When the reaction CH2CH* → C2H2* + H* on Al/Rh-terminated RhAl(110) precovered with 15.8 Al per nm² (1.01 nm² cell) is calculated with optB88-vdW//rev-vdW-DF2 (remark: the same calculation in rev-vdW-DF2 missed its lab check on clean surfaces' barriers), the energy of the transition state less that on the clean surface, both relative to the gas is 0.19 eV. We ran rev-vdW-DF2 on the reaction HCOOH* → COOH* + H* on Rh(211) precovered with 1.7 (Cp) per nm² (1.78 nm² cell) (remark: this method missed its lab check on clean surfaces' barriers; the barrier may be too high, as the path starts above the reactants' lowest state; the layer rearranges into a higher form than its reference, and a lower one may exist; the search may have missed a lower arrangement of the layer; the saddle is mainly another motion than the bond's breaking; the clean surface's cell may differ in width) and found that its energy of the transition state less that on the clean surface, both relative to the gas is 0.29 eV. We ran RPBE//rev-vdW-DF2 on the reaction Ni(iPr-dad)2* → Ni(CH3CH(CH3)NCHCHNC(CH3)CH3)(iPr-dad)* + H* on Ni/Si-terminated NiSi(111) precovered with 2.6 Si per nm² (1.54 nm² cell, iPr-dad: 1,4-diisopropyl-1,4-diazabutadiene) (remark: DFT didn't follow the whole path; it binds differently on the clean surface) and found that its energy of the transition state less that on the clean surface, both relative to the gas is 0.59 eV. We ran rev-vdW-DF2 on the reaction Ti(N(CH3)2)3(Cp)* + H* → Ti(N(CH3)2)3* + CpH* on Si-terminated C54-TiSi2(111) precovered with 13.2 H per nm² (simulation cell of 1.82 nm² in the surface plane) (remark: this method missed its lab check on clean surfaces' barriers; the layer has a lower arrangement that the search missed; the surface itself rearranges; the layer rearranges into a lower form than its reference; the search may have missed a lower arrangement of the layer; may include a further rebuilding of the surface; the clean surface's value is doubtful; the barrier may be too low, as DFT didn't follow the whole path; only an estimate, as no saddle converged; it binds differently on the clean surface; the clean surface's cell may differ in width) and found that its energy of the transition state less that on the clean surface, both relative to the gas is -0.05 eV. When the H-abstraction step Mo((CH₃)₃CN)2(N(CH₃)₂)2* → Mo(CH₃C(CH₂)(CH₃)N)((CH₃)₃CN)(N(CH₃)₂)2* + H* on Mo(110) with a CH₃ precoverage of 5.7 per nm² (simulation cell of 1.75 nm² in the surface plane) is calculated with optB88-vdW//rev-vdW-DF2 (remark: the same calculation in rev-vdW-DF2 missed its lab check on clean surfaces' barriers; getting through the layer probably has a higher barrier; it binds differently on the clean surface), the energy of the transition state less that on the clean surface, both relative to the gas is 3.72 eV. We ran rev-vdW-DF2 on the reaction RuCl4* → RuCl3* + Cl* on Ru(0001) precovered with 4.9 C2H5 per nm² (1.02 nm² cell) (remark: this method missed its lab check on clean surfaces' barriers; the layer has a lower arrangement that the search missed; the barrier may be too high, as the path starts above the reactants' lowest state; the layer rearranges into a higher form than its reference, and a lower one may exist; the search may have missed a lower arrangement of the layer) and found that its energy of the transition state less that on the clean surface, both relative to the gas is 2.55 eV. When the dissociation of adsorbed Si₂H₆ into adsorbed SiH₃SiH₂ and H on the F-covered, Si-terminated Mo₃Si(110) surface (17.7 F nm⁻²) (simulation cell of 1.35 nm² in the surface plane) is calculated with r2SCAN+rVV10//rev-vdW-DF2 (remark: the same calculation in rev-vdW-DF2 missed its lab check on clean surfaces' barriers; the surface itself rearranges; the layer rearranges into a higher form than its reference, and a lower one may exist; it binds differently on the clean surface), the energy of the transition state less that on the clean surface, both relative to the gas is 3.92 eV. We ran RPBE//rev-vdW-DF2 on the reaction H2O* → OH* + H* on Ir(211) precovered with 1.6 (Cp) per nm² (1.82 nm² cell) (remark: the clean surface's cell may differ in width) and found that its energy of the transition state less that on the clean surface, both relative to the gas is 0.04 eV. When the reaction Si3H8* → SiH3SiH2SiH2* + H* on Si-terminated CoSi2(111) precovered with 2.7 Me-amd per nm² (1.49 nm² cell, Me-amd: N,N'-dimethylacetamidinate) is calculated with RPBE//rev-vdW-DF2 (remark: the layer has a lower arrangement that the search missed; the clean surface's cell may differ in width; the clean surface's value is doubtful), the energy of the transition state less that on the clean surface, both relative to the gas is 1.47 eV. When the surface reaction SiH₂I₂_ad → SiH₂I_ad + I_ad on Si-terminated WSi₂(112) (tetragonal phase) in the presence of 6.4 coadsorbed Br per nm² (simulation cell of 1.24 nm² in the surface plane) is calculated with rev-vdW-DF2 (remark: this method missed its lab check on clean surfaces' barriers; the layer has a lower arrangement that the search missed; the surface itself rearranges; the layer rearranges into a higher form than its reference, and a lower one may exist; it binds differently on the clean surface), the energy of the transition state less that on the clean surface, both relative to the gas is 1.87 eV. We ran r2SCAN+rVV10//rev-vdW-DF2 on the dissociation of adsorbed NbCl₅ into adsorbed NbCl₄ and Cl on the Nb-covered, Si-terminated NbSi₂(101̄2) surface (16.9 Nb nm⁻²) (simulation cell of 1.53 nm² in the surface plane) (remark: the same calculation in rev-vdW-DF2 missed its lab check on clean surfaces' barriers; the surface itself rearranges; counts from the reactant's rearranged layer; the top may be too high, as its layer is in a higher form than the reactant's; the layer is metastable; only an estimate, as no saddle converged; the clean surface's value is doubtful; the top lies below the separated reactants or products) and found that its energy of the transition state less that on the clean surface, both relative to the gas is -4.75 eV. When the reaction Al(CH3)* → Al* + CH3* on Al-terminated γ-TiAl(110) precovered with 11.0 C per nm² (1.37 nm² cell) is calculated with r2SCAN+rVV10//rev-vdW-DF2 (remark: the same calculation in rev-vdW-DF2 missed its lab check on clean surfaces' barriers; the layer has a lower arrangement that the search missed; the saddle has no imaginary mode on a rigid slab; the surface itself rearranges; counts from the reactant's rearranged layer; may include a further rebuilding of the surface; the slab's lower magnetic state isn't used), the energy of the transition state less that on the clean surface, both relative to the gas is -0.82 eV. We ran r2SCAN+rVV10//rev-vdW-DF2 on the SiHCl₃* → SiHCl₂* + Cl* step on CsCl-type RuSi(110) with Ru/Si termination and a tmm precoverage of 2.1 nm⁻² (0.97 nm² cell, tmm: trimethylenemethane) (remark: the same calculation in rev-vdW-DF2 missed its lab check on clean surfaces' barriers; the clean surface's value is doubtful) and found that its energy of the transition state less that on the clean surface, both relative to the gas is -0.02 eV.